Calculated properties

With SevenNet-l3i5 (machine-learned potential), we obtain for the (10-10) surface of Sr3RhIn3Sn2 [P-62m] (13.3 Å film) a surface formation energy of 0.41 J/m².

Calculations on Ir4AgCu [Amm2, orthorhombic] with PBEsol yield a N(E) within ~0.4 eV of EF of 1.186 states/eV per atom.